Calculated properties

Task: estimate the ωB97X-D3(BJ) result for the gas-phase ligand exchange Mo(N(CH3)2)4 + SiH2Cl2 → Mo(N(CH3)2)3Cl + SiH2ClN(CH3)2.
Answer: distance between the Mo and N atoms of the reacting bond in the first reactant 1.93 angstrom, first-reactant Mayer bond order for the Mo–N bond that undergoes reaction 0.96, q(Mo) (Hirshfeld, reactant 1) 0.64 e, separation between the Si and Cl atoms of the second reactant's reacting bond 2.04 angstrom, Si–Cl Mayer bond order in the second reactant (reacting bond) 1.18 and q_Hirshfeld(Si) in reactant 2 0.35 e

Q: What does transition-state theory on optB88-vdW//r²SCAN+rVV10 give for the reaction Hf(NMe2)4 → C8H23HfN4* + H* (by C-H scission; Hf(NMe2)4 = tetrakis(dimethylamido)hafnium) at a full inhibitor layer of 1,3-dimethylimidazol-2-ylidene (bound by IMe → C5H7N2* + ½ H2; 3.4 per nm²), less one molecule per cell, on bare Cu(111) (1.48 nm² cell, gas at 10 Pa) (remark: not checked against measurements; a product has no bond to the surface, and might desorb; from a constrained structure, not a true saddle; its electronic state is in doubt; the inhibitors move aside, over an unknown barrier; with estimated vibrations)?
A: The log kb (base 10, backward reaction, s⁻¹) at 250 °C is 10.8.

Task: estimate the HSE06 ΔSCF on r²SCAN geometries result for a Ga atom (with a share of the trapped electrons; neighbours O at 1.82, 1.94 and 1.96 Å; nearest metal Zn at 2.42 Å; 1.76 Å from the defect) at an O vacancy (charge 0; the missing O was bonded to 1 In, 1 Ga and 2 Zn; nearest metals Ga at 1.8 Å, Zn at 1.9 Å, Zn at 2.4 Å, In at 2.5 Å and In at 3.4 Å) in amorphous indium gallium zinc oxide with an atomic ratio of In:Ga:Zn = 3:1:2 (remark: not checked against measurements; a learned potential made the glass).
Answer: XPS chemical shift ΔEb of the Ga 2p level relative to its mean in the defect-free film -0.63 eV

Task: estimate the r2SCAN result for hydrogen interstitial (H_i) in a-In-Ga-Zn-O with In:Ga:Zn = 5:1:3 (mean over O sites bonded to 4 In) (remark: a learned potential made the glass; not checked against measurements).
Answer: energy referenced to the average over O sites, charge +1 0.08 eV

Q: What does rev-vdW-DF2//r²SCAN+rVV10 give for the reaction MoCl5 → MoCl4* + Cl* at a full inhibitor layer of 1,2,4-triazole (bound by triazole + OH* → C2H2N3* + H2O; 2.7 per nm²) on a-Al2O3 slab with 7.2 surface OH per nm² (1.11 nm² cell) (remark: not checked against measurements; from a constrained structure, not a true saddle; one patch of a glass that a learned potential made; the slab has a lower form; the top may be a constrained point on the way into the layer)?
A: The ETS relative to the separated reactants is -0.57 eV, the surface reaction barrier starting from the adsorbed state is 0.96 eV and the inhibitor-induced shift in transition-state energy (inhibited minus uninhibited surface, each at its best site) is 0.84 eV.

Q: What does ωB97M-V//ωB97X-D3(BJ) give for the gas-phase dissociative ionization e⁻ + SiMeCl → SiCl⁺ + CH3 + 2 e⁻ (remark: not checked against measurements)?
A: The thermodynamic threshold (T = 0 K) is 10.32 eV.

Task: estimate the r²SCAN+SOC result for OsO2 (space group P4_2/mnm) (r2SCAN structure).
Answer: areal ballistic conductance for transport normal to the (001) plane 0.335 ×10¹⁵ S/m², areal ballistic conductance for transport normal to the (100) plane 0.326 ×10¹⁵ S/m², areal ballistic conductance for transport normal to the (110) plane 0.344 ×10¹⁵ S/m², areal ballistic conductance for transport normal to the (101) plane 0.336 ×10¹⁵ S/m² and areal ballistic conductance for transport normal to the (111) plane 0.337 ×10¹⁵ S/m²

Q: What does a collision-limit estimate on ωB97M(2)//PBE0-D3(BJ) give for the gas-phase reaction CdEt → Cd + Et (remark: not checked against measurements; at the collision or kT/h limit)?
A: The log10 of an upper bound on the high-pressure rate constant in s⁻¹ at 300 °C is 13.1.

Q: What does ωB97M-V//ωB97X-D3(BJ) give for the gas-phase dissociation n-C4H10⁺ → C2H5⁺ + C2H5 (parent molecule: butane) (remark: not checked against measurements)?
A: The dissociation energy at 0 K is 1.55 eV.

Task: estimate the PBEsol result for the fcc Cu(111) / AlNi-terminated Cmmm Ni5Al3(001) junction (listed from the bottom up, matched at 14:3 surface cells, strained by up to 2.5%, close-packed rows parallel) (remark: the same calculation in r2SCAN missed its lab check; an idealized interface).
Answer: work of adhesion between lower copper and upper Ni5Al3 3.11 J/m²

Q: What does HISS + one-dimensional multiphonon theory with HSE06 coupling give for Ga on Zn's site next to a vacancy of O in InGaZnO4 (space group P2/m) (with its cations ordered, on the O site with 3 In + 1 Zn neighbours at a mean 2.12 Å, net spin 1 μB at charge +2 and 0 μB at charge +1, in a metastable form at charge +1) (remark: one charge is never the lowest (negative U); the pair isn't bound at some charges; one vibration describes it poorly; near or past the s-wave limit, so it only shows fast capture; such values missed their lab check badly, and real capture can be far faster)?
A: The direct non-radiative multiphonon capture cross-section for electrons at 300 K, defect initially in charge state +2 is 1.5e-11 cm².

Q: What does LAK ΔSCF on r²SCAN geometries give for a Ga atom (neighbours O at 1.84, 1.87 and 1.88 Å; H at 1.52 Å; nearest metal Zn at 2.94 Å; 1.52 Å from the defect) at an O vacancy holding one H (charge -1; as H on metal; the missing O was bonded to 3 Ga; nearest metals Ga at 1.5 Å, Ga at 1.7 Å, Ga at 2.1 Å, Ga at 3.2 Å and Ga at 3.4 Å) in a-GaZnO (Ga:Zn = 5:1) (remark: not checked against measurements; a learned potential made the glass; metals trap two of the electrons, and in HSE06 such forms are almost never as stable as charge +1; without the cell's charged background, about 0.2 eV higher per unit of positive charge)?
A: The XPS chemical shift ΔEb of the Ga 2p level relative to its mean in the defect-free film is -0.65 eV.